Computed values

As2FeAlO6 (R3m) by PBE => highest spin moment of any atom 4.143 μB
WMn₆O₁₂ (R3̄) by r²SCAN => highest spin moment of any atom 3.850 μB
FeIrMg₃O₆ (R3̄c) by PBE+U => highest spin moment of any atom 4.200 μB
CoSrBaO₃ (C2/c) by r²SCAN => highest spin moment of any atom 2.480 μB